CrWNi$_{10}$ in Cm by r2SCAN meta-GGA (remark: doubtful) → net magnetic moment μ 0.51 Bohr magnetons per atom
C14H9I in Pnma, at 3 GPa by r2SCAN+D4+SOC (remark: doubtful) → harmonic mean of the directional hole effective masses 2.185 mₑ
Mn3Se4 in P63/m, spins alternating (0001) planes by r2SCAN meta-GGA → DOS near E$_{F}$ (about ±0.4 eV) 0.487 states/eV per atom, maximum local spin moment 4.020 Bohr magnetons, energy relative to the FM-initialized state -10.60 meV per Mn atom
ZrScRu in Pmmm by r2SCAN-L → formation energy from the elements -0.44 eV atom⁻¹
PbCdSe2 in P4/mmm by M06-SX → calculated band gap 0.00 eV
ordered Al$_{1.5}$Ga$_{0.5}$Se$_{3}$ in Cm, +3% biaxial strain in the (001) plane by MGGAC → harmonic mean of the directional hole effective masses 0.734 mₑ
Sr$_{2}$ZrPdO$_{6}$ in Fm$\bar{3}$m by r2SCAN meta-GGA → V/N 13.1 Å³/atom
Ta$_{5}$WCr$_{4}$ in P4/mmm, at 3 GPa by HSE06 hybrid DFT → DOS near E$_{F}$ (about ±0.2 eV) 0.766 states/eV per atom